[DFT-HSE06] monoclinic CoC6O2N6H8 [#12]: calculated bandgap = 4.2 eV
[DFT-r2SCAN] tetragonal CaB2C2 [#140]: calculated bandgap = 0.7 eV